formula  case  functional  remark  result
Cl atom transfer from adsorbed SiHCl₂ to the Si-terminated Mo₃Si(110) surface, leaving SiHCl*  -  harmonic transition-state theory on RPBE//rev-vdW-DF2  -  log10 of the forward rate constant in s⁻¹ at 200 °C 10.3; log10 of the forward rate constant in s⁻¹ at 300 °C 10.6; log10 of the forward rate constant in s⁻¹ at 400 °C 10.9; 300 °C reverse rate constant per site at unit coverages, log10(k/s⁻¹) 11.0
CH₃C(CH)O* + O* → CH₃C(C)O* + OH* on Ru(101̄5)  -  harmonic transition-state theory on RPBE//rev-vdW-DF2  -  log10 of the forward rate constant in site⁻¹ s⁻¹ at 200 °C and unit coverages 1.4; log10 of the forward rate constant in site⁻¹ s⁻¹ at 300 °C and unit coverages 3.5; log10 of the forward rate constant in site⁻¹ s⁻¹ at 400 °C and unit coverages 5.0; 300 °C reverse rate constant per site at unit coverages, log10(k/s⁻¹) -0.5
CH₃CH* + O* → CH₃C* + OH* on Rh(211)  -  harmonic transition-state theory on optB88-vdW//rev-vdW-DF2  the same calculation in rev-vdW-DF2 missed its lab check on barriers  log10 of the forward rate constant in site⁻¹ s⁻¹ at 200 °C and unit coverages 0.3; log10 of the forward rate constant in site⁻¹ s⁻¹ at 300 °C and unit coverages 2.5; log10 of the forward rate constant in site⁻¹ s⁻¹ at 400 °C and unit coverages 4.1; 300 °C reverse rate constant per site at unit coverages, log10(k/s⁻¹) -2.8
the reaction CH3CH* → CH3C* + H* on Al-terminated θ-CuAl2(001)  -  harmonic transition-state theory on rev-vdW-DF2  this method missed its lab check on barriers; the surface itself rearranges  log10 of the forward rate constant in s⁻¹ at 200 °C 0.9; log10 of the forward rate constant in s⁻¹ at 300 °C 3.1; log10 of the forward rate constant in s⁻¹ at 400 °C 4.7; 300 °C reverse rate constant per site at unit coverages, log10(k/s⁻¹) 5.3
elementary step Al(CH₃CH(CH₂)CH₃)I2* → I* + Al(CH₃CH(CH₂)CH₃)I* on the Al termination of Al₃Ti(110)  -  harmonic transition-state theory on RPBE//rev-vdW-DF2  an adsorbate has partly split  log10 of the forward rate constant in s⁻¹ at 200 °C 12.2; log10 of the forward rate constant in s⁻¹ at 300 °C 12.2; log10 of the forward rate constant in s⁻¹ at 400 °C 12.3
the reaction WF6* + SiCl3* → WF5* + SiCl3F* on Si-terminated tetragonal WSi2(112)  -  harmonic transition-state theory on RPBE//rev-vdW-DF2  a much lower path may exist; further bonds break past the saddle  log10 of the forward rate constant in site⁻¹ s⁻¹ at 200 °C and unit coverages -8.4; log10 of the forward rate constant in site⁻¹ s⁻¹ at 300 °C and unit coverages -4.8; log10 of the forward rate constant in site⁻¹ s⁻¹ at 400 °C and unit coverages -2.3; 300 °C reverse rate constant per site at unit coverages, log10(k/s⁻¹) -2.8
surface reaction CH₃CH₂CH₃* → CH₃CH₂CH₂* + H* on the Al-terminated γ-TiAl(110) surface  -  harmonic transition-state theory on rev-vdW-DF2  this method missed its lab check on barriers  log10 of the forward rate constant in s⁻¹ at 200 °C -2.2; log10 of the forward rate constant in s⁻¹ at 300 °C 0.2; log10 of the forward rate constant in s⁻¹ at 400 °C 2.0; log₁₀ of the surface reaction probability per collision from the gas phase at 300 °C -12.7
HCHO* dissociation to CH₂* + O* at the (321) surface of molybdenum  -  harmonic transition-state theory on RPBE//rev-vdW-DF2  -  log10 of the forward rate constant in s⁻¹ at 200 °C 8.8; log10 of the forward rate constant in s⁻¹ at 300 °C 9.6; log10 of the forward rate constant in s⁻¹ at 400 °C 10.1; 300 °C reverse rate constant per site at unit coverages, log10(k/s⁻¹) -2.8; log₁₀ of the surface reaction probability per collision from the gas phase at 300 °C 0.0
the reaction Si(CH3)(OC(CH3)(CHC(CH3)(O)))* → acac* + SiCH3* on Cu(111)  acac: acetylacetonate  harmonic transition-state theory on optB88-vdW//rev-vdW-DF2  the same calculation in rev-vdW-DF2 missed its lab check on barriers  log10 of the forward rate constant in s⁻¹ at 200 °C 4.6; log10 of the forward rate constant in s⁻¹ at 300 °C 6.0; log10 of the forward rate constant in s⁻¹ at 400 °C 6.9; 300 °C reverse rate constant per site at unit coverages, log10(k/s⁻¹) 10.6
H transfer from adsorbed cyclo[CH₂CH₂CH₂CH₂CH₂] to the Si-terminated PtSi(011) surface (indexed with b < a < c) to form adsorbed cyclo[CH₂CH₂CH₂CH₂CH]  -  harmonic transition-state theory on rev-vdW-DF2  this method missed its lab check on barriers  log10 of the forward rate constant in s⁻¹ at 200 °C 1.3; log10 of the forward rate constant in s⁻¹ at 300 °C 3.1; log10 of the forward rate constant in s⁻¹ at 400 °C 4.4; 300 °C reverse rate constant per site at unit coverages, log10(k/s⁻¹) -5.9; log₁₀ of the surface reaction probability per collision from the gas phase at 300 °C -9.2
CH₃NC(CH₃)NCH* + O* → CH₃NC(CH₃)NC* + OH* on Ir(111)  -  harmonic transition-state theory on r2SCAN+rVV10//rev-vdW-DF2  the same calculation in rev-vdW-DF2 missed its lab check on barriers  log10 of the forward rate constant in site⁻¹ s⁻¹ at 200 °C and unit coverages -3.1; log10 of the forward rate constant in site⁻¹ s⁻¹ at 300 °C and unit coverages -0.2; log10 of the forward rate constant in site⁻¹ s⁻¹ at 400 °C and unit coverages 1.8; 300 °C reverse rate constant per site at unit coverages, log10(k/s⁻¹) 0.9
the reaction Ta(NH3)I* → Ta(NH2)I* + H* on N-terminated ε-TaN(10-11)  -  harmonic transition-state theory on optB88-vdW//rev-vdW-DF2  the same calculation in rev-vdW-DF2 missed its lab check on barriers; the barrier may be too low, as DFT didn't follow the whole path  log10 of the forward rate constant in s⁻¹ at 200 °C 7.1; log10 of the forward rate constant in s⁻¹ at 300 °C 8.0; log10 of the forward rate constant in s⁻¹ at 400 °C 8.7; 300 °C reverse rate constant per site at unit coverages, log10(k/s⁻¹) -4.5
the reaction Ir(CH2CCH2)* → Ir* + CH2CCH2* on Si-terminated IrSi(011) (axes b < a < c)  -  harmonic transition-state theory on RPBE//rev-vdW-DF2  DFT didn't follow the whole path  log10 of the forward rate constant in s⁻¹ at 200 °C 2.1; log10 of the forward rate constant in s⁻¹ at 300 °C 4.0; log10 of the forward rate constant in s⁻¹ at 400 °C 5.3; 300 °C reverse rate constant per site at unit coverages, log10(k/s⁻¹) 9.8
reaction Co(Cp)* + H* → Co* + CpH* on Al/Co-terminated CoAl(110)  -  harmonic transition-state theory on rev-vdW-DF2  this method missed its lab check on barriers; the saddle is only one stage's, and another may be higher; the barrier may be too low, as DFT didn't follow the whole path; DFT didn't follow the whole path  log10 of the forward rate constant in site⁻¹ s⁻¹ at 200 °C and unit coverages -9.1; log10 of the forward rate constant in site⁻¹ s⁻¹ at 300 °C and unit coverages -5.4; log10 of the forward rate constant in site⁻¹ s⁻¹ at 400 °C and unit coverages -2.8
elementary step IrH* → Ir* + H* on the (110) surface of IrAl with mixed Al/Ir termination  -  harmonic transition-state theory on RPBE//rev-vdW-DF2  -  log10 of the forward rate constant in s⁻¹ at 200 °C 12.9; log10 of the forward rate constant in s⁻¹ at 300 °C 12.9; log10 of the forward rate constant in s⁻¹ at 400 °C 13.0; 300 °C reverse rate constant per site at unit coverages, log10(k/s⁻¹) 11.5
the reaction cyclo[CH(SiH3)CHCHCHCH]* → (Cp)* + SiH3* on Sc/Si-terminated ScSi(010) (axes c < a < b)  -  harmonic transition-state theory on rev-vdW-DF2  this method missed its lab check on barriers; the program warned about an electronic state  log10 of the forward rate constant in s⁻¹ at 200 °C 9.1; log10 of the forward rate constant in s⁻¹ at 300 °C 9.9; log10 of the forward rate constant in s⁻¹ at 400 °C 10.4
surface reaction AlHBr₂_ads → AlHBr_ads + Br_ads on Al₃Sc(111), Al/Sc termination  -  harmonic transition-state theory on RPBE//rev-vdW-DF2  the saddle has no imaginary mode on a rigid slab; the saddle is mainly another motion than the bond's breaking  log10 of the forward rate constant in s⁻¹ at 200 °C 12.3; log10 of the forward rate constant in s⁻¹ at 300 °C 12.2; log10 of the forward rate constant in s⁻¹ at 400 °C 12.1; 300 °C reverse rate constant per site at unit coverages, log10(k/s⁻¹) 9.5; log₁₀ of the surface reaction probability per collision from the gas phase at 300 °C 0.0
reaction H2* → 2 H* on Al-terminated RuAl(100) precovered with 7.4 Al per nm²  1.07 nm² cell  harmonic transition-state theory on optB88-vdW//rev-vdW-DF2  the same calculation in rev-vdW-DF2 missed its lab check on clean surfaces' barriers; a stray imaginary mode, so a lower structure may lie near  log10 of the forward rate constant in s⁻¹ at 200 °C 2.6; log10 of the forward rate constant in s⁻¹ at 300 °C 3.8; log10 of the forward rate constant in s⁻¹ at 400 °C 4.7
the reaction C2* → 2 C* on Hf/N-terminated HfN(100)  -  harmonic transition-state theory on RPBE//rev-vdW-DF2  the program warned about an electronic state  log10 of the forward rate constant in s⁻¹ at 200 °C -21.0; log10 of the forward rate constant in s⁻¹ at 300 °C -15.2; log10 of the forward rate constant in s⁻¹ at 400 °C -11.1; 300 °C reverse rate constant per site at unit coverages, log10(k/s⁻¹) -0.5
surface reaction PH₂_ads → PH_ads + H_ads on NiAl(110), Al/Ni termination  -  harmonic transition-state theory on optB88-vdW//rev-vdW-DF2  the same calculation in rev-vdW-DF2 missed its lab check on barriers  log10 of the forward rate constant in s⁻¹ at 200 °C 10.9; log10 of the forward rate constant in s⁻¹ at 300 °C 11.3; log10 of the forward rate constant in s⁻¹ at 400 °C 11.6; 300 °C reverse rate constant per site at unit coverages, log10(k/s⁻¹) 6.3
surface reaction CH₃C(CH₂)OH_ads → CH₃C(CH)OH_ads + H_ads on RhAl(110), Al/Rh termination  -  harmonic transition-state theory on optB88-vdW//rev-vdW-DF2  the same calculation in rev-vdW-DF2 missed its lab check on barriers  log10 of the forward rate constant in s⁻¹ at 200 °C 8.0; log10 of the forward rate constant in s⁻¹ at 300 °C 8.8; log10 of the forward rate constant in s⁻¹ at 400 °C 9.4; 300 °C reverse rate constant per site at unit coverages, log10(k/s⁻¹) 8.2; log₁₀ of the surface reaction probability per collision from the gas phase at 300 °C -0.4
reaction Ru(tmm)(CO)* → Ru(tmm)* + CO* on Ru/Si-terminated CsCl-type RuSi(110)  tmm: trimethylenemethane  harmonic transition-state theory on rev-vdW-DF2  this method missed its lab check on barriers  log10 of the forward rate constant in s⁻¹ at 200 °C 6.7; log10 of the forward rate constant in s⁻¹ at 300 °C 7.8; log10 of the forward rate constant in s⁻¹ at 400 °C 8.6; 300 °C reverse rate constant per site at unit coverages, log10(k/s⁻¹) 10.5
reaction CH3NH2* → CH3* + NH2* on Si/Ti-terminated C54-TiSi2(131) (axes a < b < c)  -  harmonic transition-state theory on optB88-vdW//rev-vdW-DF2  the same calculation in rev-vdW-DF2 missed its lab check on barriers  log10 of the forward rate constant in s⁻¹ at 200 °C -6.2; log10 of the forward rate constant in s⁻¹ at 300 °C -3.0; log10 of the forward rate constant in s⁻¹ at 400 °C -0.7; 300 °C reverse rate constant per site at unit coverages, log10(k/s⁻¹) -6.4; log₁₀ of the surface reaction probability per collision from the gas phase at 300 °C -5.3
elementary step Ti(NH₂)(HI)I* → Ti(NH₂)I* + HI* on TiN(100) with mixed N/Ti termination  -  harmonic transition-state theory on r2SCAN+rVV10//rev-vdW-DF2  the same calculation in rev-vdW-DF2 missed its lab check on barriers  log10 of the forward rate constant in s⁻¹ at 200 °C 11.2; log10 of the forward rate constant in s⁻¹ at 300 °C 11.6; log10 of the forward rate constant in s⁻¹ at 400 °C 11.8; 300 °C reverse rate constant per site at unit coverages, log10(k/s⁻¹) 13.0
surface reaction Ta(CH₃)₃Cl₂(ads) + AlH(CH₃)₂(ads) → Ta(CH₃)₃Cl(ads) + AlH(CH₃)₂Cl(ads) on Al-terminated Al₃Ta(110)  -  harmonic transition-state theory on optB88-vdW//rev-vdW-DF2  the same calculation in rev-vdW-DF2 missed its lab check on barriers; an adsorbed state has a lower form, perhaps behind a barrier; DFT didn't follow the whole path  log10 of the forward rate constant in site⁻¹ s⁻¹ at 200 °C and unit coverages 7.0; log10 of the forward rate constant in site⁻¹ s⁻¹ at 300 °C and unit coverages 8.0; log10 of the forward rate constant in site⁻¹ s⁻¹ at 400 °C and unit coverages 8.7
surface reaction C₂H₅* → CH₃CH* + H* on the Ni-terminated δ-Ni₂Si(100) surface (axes b < a < c)  -  harmonic transition-state theory on optB88-vdW//rev-vdW-DF2  the same calculation in rev-vdW-DF2 missed its lab check on barriers  log10 of the forward rate constant in s⁻¹ at 200 °C 6.8; log10 of the forward rate constant in s⁻¹ at 300 °C 7.9; log10 of the forward rate constant in s⁻¹ at 400 °C 8.7; 300 °C reverse rate constant per site at unit coverages, log10(k/s⁻¹) 10.4
the reaction (Cp)* → cyclo[CCHCHCHCH]* + H* on Si-terminated TaSi2(10-12)  -  harmonic transition-state theory on r2SCAN+rVV10//rev-vdW-DF2  the same calculation in rev-vdW-DF2 missed its lab check on barriers  log10 of the forward rate constant in s⁻¹ at 200 °C 4.3; log10 of the forward rate constant in s⁻¹ at 300 °C 5.9; log10 of the forward rate constant in s⁻¹ at 400 °C 7.1; 300 °C reverse rate constant per site at unit coverages, log10(k/s⁻¹) 2.8
MoOCl₄* dissociation to MoOCl₃* + Cl* over the hexagonal MoSi₂(101̄1) surface with Si termination  -  harmonic transition-state theory on RPBE//rev-vdW-DF2  it probably has a faster way to split  log10 of the forward rate constant in s⁻¹ at 200 °C 11.9; log10 of the forward rate constant in s⁻¹ at 300 °C 12.1; log10 of the forward rate constant in s⁻¹ at 400 °C 12.3; 300 °C reverse rate constant per site at unit coverages, log10(k/s⁻¹) 5.2; log₁₀ of the surface reaction probability per collision from the gas phase at 300 °C 0.0
CH₃N(CH₂)CHCN(CH₃)CH₃* + O* → CH₃N(CH)CHCN(CH₃)CH₃* + OH* on Co(0001)  -  harmonic transition-state theory on rev-vdW-DF2  this method missed its lab check on barriers  log10 of the forward rate constant in site⁻¹ s⁻¹ at 200 °C and unit coverages 0.8; log10 of the forward rate constant in site⁻¹ s⁻¹ at 300 °C and unit coverages 2.9; log10 of the forward rate constant in site⁻¹ s⁻¹ at 400 °C and unit coverages 4.4; 300 °C reverse rate constant per site at unit coverages, log10(k/s⁻¹) 4.4
reaction cyclo[CH2CH2CH2CHCHCH]* → chd* + H* on Mo/N-terminated β-Mo2N(001)  chd: 1,3-cyclohexadiene  harmonic transition-state theory on optB88-vdW//rev-vdW-DF2  the same calculation in rev-vdW-DF2 missed its lab check on barriers  log10 of the forward rate constant in s⁻¹ at 200 °C 10.1; log10 of the forward rate constant in s⁻¹ at 300 °C 10.7; log10 of the forward rate constant in s⁻¹ at 400 °C 11.1; 300 °C reverse rate constant per site at unit coverages, log10(k/s⁻¹) 6.5
CH₃CH₂OH* + Cl* → CH₃CH₂O* + HCl* on W(110)  -  harmonic transition-state theory on rev-vdW-DF2  this method missed its lab check on barriers; a lower path, on which other bonds change too, may exist  log10 of the forward rate constant in site⁻¹ s⁻¹ at 200 °C and unit coverages 0.6; log10 of the forward rate constant in site⁻¹ s⁻¹ at 300 °C and unit coverages 3.0; log10 of the forward rate constant in site⁻¹ s⁻¹ at 400 °C and unit coverages 4.6; 300 °C reverse rate constant per site at unit coverages, log10(k/s⁻¹) 8.8
elementary step *CH₄ → *CH₃ + *H on the Ni/Si-terminated (010) facet of NiSi in the cell setting with b < a < c  -  harmonic transition-state theory on RPBE//rev-vdW-DF2  -  log10 of the forward rate constant in s⁻¹ at 200 °C -4.7; log10 of the forward rate constant in s⁻¹ at 300 °C -2.1; log10 of the forward rate constant in s⁻¹ at 400 °C -0.3; 300 °C reverse rate constant per site at unit coverages, log10(k/s⁻¹) -1.8; log₁₀ of the surface reaction probability per collision from the gas phase at 300 °C -15.4